DFT results

compound; symmetry; case; measured; theory; remark; result
Rb2NaBiBr6; Fm-3m; -; -; r2SCAN+rVV10; -; atomic volume 36 Å3/atom
KWO2N; Pmc21; -; -; r2SCAN+rVV10; without LO-TO splitting; ω_max(Γ) 1072 1/cm
CaPdSn2; No. 63; -; -; r2SCAN meta-GGA; -; "mean absorption cross section per unit volume of a small sphere in water at wavelengths from 700 to 1350 nm 7.6 μm² per μm³; mean absorption cross section per unit volume of a small sphere in water at wavelengths from 400 to 700 nm 15.7 μm² per μm³"
AlVO4; I-4; -; -; r2SCAN meta-GGA; -; atomic volume 20 Å3/atom
BeZrF6; Fm-3m; -; -; HSE06 hybrid DFT; -; calculated min. direct gap 8.74 eV
HfB; No. 63; -; HfB (phase not stated): formation enthalpy -47 kcal/mol (298 K); r2SCAN meta-GGA; -; enthalpy of formation -0.8 eV per atom
YAgTe2; No. 113; -; -; r2SCAN+rVV10, for one domain at 0 K; -; magnitude of the longitudinal piezoelectric coefficient d_33 along c 0.0 pC/N
BaPbW2O8; P2; -; -; DD-r2SCANH with spin-orbit coupling; -; lowest direct band-to-band transition energy minus band gap in DD-r2SCANH 0.20 eV
K2Pd(CN)4; No. 141; -; -; HSE06 hybrid DFT; -; "ε_∞ 2.38; frequency of the lowest Γ-point optical mode 8 1/cm; max. Gamma-point phonon frequency (incl. LO/TO splitting) 2265 1/cm"
Na2SrSbH; No. 127; -; -; r2SCAN+rVV10; -; magnetic moment per atom 0.0 μB/atom
AlSbTe; No. 62; -; -; r2SCAN meta-GGA; -; "ε_∞ 9.55; frequency of the lowest Γ-point optical mode 37 1/cm; max. Gamma-point phonon frequency (incl. LO/TO splitting) 344 1/cm; Pekar factor 1/ε_∞ − 1/ε_0 0.0164"
NaBiSe2; No. 166; temperature: 300, doping: 20; -; scattering in proportion to the density of states in r2SCAN with spin-orbit coupling; -; "S (n-type, 10²⁰ cm⁻³, 300 K, τ ∝ 1/DOS) -8 μV/K; Seebeck coefficient at 300 K and a hole concentration of 10²⁰ cm⁻³ (scattering rate proportional to the DOS) 290 μV/K"
AuCl; No. 141; -; density 7.8 g/cm³ (293 K, pycnometry); optB86b-vdW; -; "calculated density 7.78 g/cm^3; E_compound − E_competing phases 16 meV/atom"
TaO2(ClO2); No. 4; -; -; r2SCAN+rVV10; without LO-TO splitting; ω_max(Γ) 946 1/cm
Li2GeS3; No. 12; -; -; r2SCAN meta-GGA; -; enthalpy of formation -0.9 eV per atom
Co2NiAl4; No. 123; -; -; r2SCAN meta-GGA; -; "calculated density 5.22 g/cm^3; atomisation energy per atom 4.55 eV per atom; Fermi-level density of states 0.397 per eV per atom"